MoO2Cl2 adsorbed on Si0.5Ge0.5(100)-(2×1), with one Cl on each dimer atom (coverage 0.82 per nm², reacted: MoO2Cl3 (with Cl from the surface, on Si)) was studied in r2SCAN+rVV10 (remark: not checked against measurements; one random arrangement of the alloy; other products may be lower), where its reactive adsorption energy from the gas (negative if exothermic) equals -0.65 eV.